## Sc3MgRh2 in P4/mmm
r2SCAN results
width of the hyperbolic region: 0.00 eV
average interband ε₂ between 800 and 2500 nm: 33

## Y5RuAg2 in Pbam
r2SCAN results
width of the hyperbolic region: 0.00 eV
average interband ε₂ between 800 and 2500 nm: 33

## SrCu3S3 in No. 176
r2SCAN results
width of the hyperbolic region: 0.28 eV
average interband ε₂ between 800 and 2500 nm: 6.6

## BaY2Zn6 in P6/mmm
r2SCAN results
width of the hyperbolic region: 0.00 eV
average interband ε₂ between 800 and 2500 nm: 39

## MgNi5P in No. 123
r2SCAN results
width of the hyperbolic region: 0.00 eV
average interband ε₂ between 800 and 2500 nm: 44

## Ca3Bi2O in No. 63
r²SCAN+rVV10 results
width of the hyperbolic region: 2.22 eV
average interband ε₂ between 800 and 2500 nm: 0.57

## Sc2Pd2Zn in No. 71
r2SCAN results
width of the hyperbolic region: 0.00 eV
average interband ε₂ between 800 and 2500 nm: 35

## SrNb3Se6 in No. 193
r²SCAN+rVV10 results
width of the hyperbolic region: 0.08 eV
average interband ε₂ between 800 and 2500 nm: 0.04